First-principles data

Formula  Space group  Method  Result
K6SrI8  Fm-3m  a fit to the RPA's screening (on r2SCAN's bands)  screening parameter μ 1.12 Å⁻¹
Rb6Mn2ZrO2F10  I4/mmm  r2SCAN+U+rVV10  density 4.28 g/cm³; decomposition energy (negative if stable) 16 meV/atom